Ag₂Ga₂SeS₃ (C2, no. 5) by r²SCAN -> high-frequency dielectric constant ε∞ (r2SCAN) 6.58
Mg₂Si₂As₃P (C2, no. 5) by r2SCAN+rVV10 -> net magnetic moment μ 0.00 μB/atom
Na₃Cu₂FeO₆ (C2/m, no. 12), temperature: 300 by Boltzmann equation in the hybrid HSE06 -> average frequency-normalised phonon broadening at 300 K at the HSE06 level 4.8 %, coherence fraction κC/κL at 300 K (HSE06, BTE) 11.79 %
ε1-Cu3Ge (Pmmn) by r²SCAN -> elastic shear modulus 52 GPa, Young's modulus 139 GPa
Zn₅SeS₄ (I-4m2, no. 119) by r2SCAN with independent particles and HSE06's gap, where absorption reaches 1 per μm -> photon energy at α = 1 × 10⁴ cm⁻¹ 3.19 eV
HfN(10-11) surface (P6₃/mmc, no. 194) by r²SCAN -> work function 3.15 eV [measured: HfN (Fm-3m): work function 3.7 eV]
SrIrIn₄ (Pmma, no. 51) by Meep, on r2SCAN -> extinction ratio of the wire grid at 193 nm 10.0 dB, WGP transmission T (λ = 193 nm) 26 %
Mg₄AuHg (Pmc2₁, no. 26) by r²SCAN -> net magnetic moment μ 0.00 μB/atom
Al2AsP (P-4m2) by r²SCAN -> largest eigenvalue of κ_lat (r2SCAN, phonon BTE, T = 300 K) 69.47 W/mK
Hg₃In₄S (Cmmm, no. 65) by Boltzmann equation in r2SCAN+rVV10 -> average frequency-normalised phonon linewidth at 300 K (Boltzmann transport, r2SCAN) 12.49 %
spinel Sn3N4 (Fd-3m) by HSE -> computed smallest direct gap 1.64 eV [measured: band gap 1.55 eV (γ, spinel)]
LiGaSe₂ (Pna2₁, no. 33) by r²SCAN -> D_calc 4.15 g/cm^3, E_compound − E_competing phases -81 meV per atom, energy of cohesion 3.42 eV atom⁻¹ [measured: density 4.24 g/cm³ (single crystal, calculated from X-ray cell)]